At the rev-vdW-DF2 level, Al(CH3)2I on Mo(111) (remark: this method missed its lab check on binding energies; some starts fell apart, so it may be short-lived) shows an adsorption Gibbs free energy ΔG_ads(T, p) at T = 200 °C and p = 10 Pa, harmonic approximation of -2.08 eV, an adsorption Gibbs free energy ΔG_ads(T, p) at T = 300 °C and p = 10 Pa, harmonic approximation of -1.78 eV and an adsorption Gibbs free energy ΔG_ads(T, p) at T = 400 °C and p = 10 Pa, harmonic approximation of -1.48 eV.